Simulation summary

zinc blende Si0.5Ge0.5, Zn(i), an ordered alloy, charge +1, spin 1/2, about Td symmetry, nucleus: Ge with 4 Si at 2.40 to 2.41 Å, 4.9 Å from the atom with the most spin, mean of 4 alike by PBEsol on HSE06 geometries (remark: another electronic state than HSE06's; not a gapped ground state in this method) -> N↑ − N↓ in the atom's Voronoi cell 0.005 electrons
AlAs (space group F-43m) doped with 6.8×10²⁰ cm⁻³ Si occupying 3.12% of the As sublattice, periodic array of neutral dopants, at the undoped r2SCAN lattice, no spin-orbit coupling by DFT-r2SCAN (remark: the same calculation in HSE06 missed its lab check) -> theoretical energy gap change due to doping, between the band edges of host character -0.123 eV
bare Rh(111), band of the rock of NH2 bonded to two Rh (2 modes per cell) at the reacting site after the step N2H4 → NH2* + NH2* (N2H4 dissociates at its N-N bond), 1.0 nm² cell by r2SCAN+rVV10 (remark: not checked against measurements; the product may have lower forms) -> I_IR per cell (E ⊥ surface) 0.0 km/mol
InGaZnO4 (amorphous, quench rate = 3 K/ps), O atom (bonded to 2 In and 1 Ga; 3.77 Å from the defect) at an O vacancy with one H 4.4 Å away (charge +1; as H on metal; the missing O was bonded to 2 Ga and 1 Zn; the metals nearest to the vacant site are Ga at 1.8 Å, Ga at 2.0 Å, Zn at 2.7 Å, Zn at 2.9 Å and Zn at 3.2 Å) by HSE06 on r2SCAN geometries (remark: such values missed their lab check; a learned potential made the glass) -> ¹⁷O quadrupole coupling C_Q (eQV_zz/h) 5.98 MHz